DFT results

| formula | space group | case | method | remark | highest-frequency Γ mode without LO–TO splitting [cm-1] |
|---|---|---|---|---|---|
| BiCuSeO | P4/nmm | at 2.5 GPa | DFT-PBEsol | without LO-TO splitting | 428 |